[OFR2] NiCoCuS₄ (Imma), Co_{Ni}⁰, relative to the pure elements, supercell of 28 atoms (remark: doubtful: it includes the strain energy of another functional's geometry): ΔEf = -0.4 eV